Calculated properties

AlGaSc$_{2}$In$_{2}$N$_{6}$ [Cm] by RPBE (remark: doubtful) → directionally averaged hole effective mass (harmonic mean) 1.425 m₀
GaAlAs2 [C222], neutral As vacancy (site 2 of 2), 24-atom cell, from the pure elements by PBEsol+D3(BJ) (remark: doubtful: it includes the strain energy of another functional's geometry) → E$_{f}$ 3.8 eV
monoclinic hafnium oxide [P2$_{1}$/c], N-on-O substitution (3-fold site), 6.25% N by PBEsol → lattice parameter a 5.102 angstrom, unit-cell edge length b 5.165 angstrom, c 5.238 angstrom, ⟨d⟩ from the doped site to its 3 NNs 2.108 angstrom, change in average atomic volume 0.448 %
BST50 (BaSrTi$_{2}$O$_{6}$) [Amm2] by HSE03 → calculated largest gap near E$_{F}$ 2.971 eV, calculated energy gap between occupied and unoccupied states 2.971 eV [lab value: Ba0.5Sr0.5TiO3 (alloy, Pm-3m): optical gap = 3.2 eV (film, spin-coated at 8000 rpm on Si(100), annealed 850 C, reflectance Tauc plot)]
diiron arsenide (Fe$_{2}$As) [P4/nmm] by PBEsol (remark: doubtful) → lattice parameter a 3.571 angstrom [lab value: a = 3.63, c = 5.98 Å (C38)]
ordered Sn$_{0.25}$Si$_{0.75}$ [P2/m], (100) surface, 22.8 Å film, hydrogen-capped by PBEsol → conduction band minimum below the vacuum level 4.1 eV
CuAl2-type chromium diantimonide [I4/mcm], neutral Sb-on-Cr antisite, 24-atom cell by PBE → mean outward displacement of first-shell atoms from the defect site 0.143 angstrom, greatest distance moved by any host atom 0.192 angstrom
Sc$_{4}$ZnMgN$_{4}$F$_{4}$ [F-43m] by SevenNet-0 (machine-learned potential) → bulk modulus B 105 GPa
Ti$_{2}$WNbO$_{8}$ [Cmmm], neutral O vacancy defect (next to 2 Ti and 1 W), 24-atom cell by PBEsol → mean outward displacement of first-shell atoms from the defect site -0.166 angstrom, greatest distance moved by any host atom 0.516 angstrom
ordered PtS$_{0.4}$Se$_{1.6}$ [P-3m1] by r2SCAN+rVV10 → D(E) averaged from about 0.4 eV below to about 0.4 eV above E$_{F}$ 0.209 states/eV per atom
rhombohedral AlBiO$_{3}$ [R3c] by r2SCAN → calculated band gap 3.4 eV
SnGeSiN4 [P21/m] by r2SCAN → lattice parameter a 8.094 angstrom, unit-cell edge length b 3.120 angstrom, c 8.196 angstrom